DFT results

formula & system & functional & remark & result \\
\hline
N_O defect near the interface between amorphous HfO$_{2}$ and the amorphous InGaZn$_{4}$O$_{7}$ beneath it & 0.2 Å into the amorphous InGaZn4O7 from interface 2, at a site bonded to 2 Hf + 1 Zn, Fermi level at the VBM of amorphous InGaZn4O7, against N2 molecules and O2 molecules & HSE06 & one site in one model; not checked against measurements & formation energy (charge +2) 0.60 eV; formation energy (charge +1) 2.71 eV; formation energy (charge 0) 5.22 eV; formation energy (charge -1) 7.88 eV \\
interstitial O near the interface of SiO2 on 4H-SiC(11-20) & 0.0 Å into the amorphous SiO2 from interface 1, bonded to 3 Si at charge +2, bonded to 2 Si at charge -2, Fermi level at the VBM of 4H-SiC, against O2 molecules & r2SCAN & one site in one model; not checked against measurements & formation energy (charge 0) -0.93 eV \\
O vacancy near the interface between amorphous Al$_{2}$O$_{3}$ and monolayer MoS$_{2}$, Al$_{2}$O$_{3}$ on top & molecular O$_{2}$ reference state, Fermi level at E$_{v}$ of the MoS$_{2}$ monolayer, site bonded to 3 Al lying 4.8 Å into amorphous Al$_{2}$O$_{3}$ from interface 2 & r2SCAN+rVV10 & one site in one model; a lower structure may be missing; not checked against measurements & formation energy (charge +2) 1.60 eV \\
interstitial Cl in amorphous In-Ga-Zn oxide (In:Ga:Zn = 3:2:1) & at a site where it rests at charge -1 as a chloride ion, with Cl bonded to In at 2.60 Å, In at 2.69 Å, Fermi level at the conduction band minimum, against ½Cl2 & HSE06 & a learned potential made the glass; not checked against measurements; one site in one model; includes a lasting rearrangement of the glass & formation energy (charge -1) -0.97 eV \\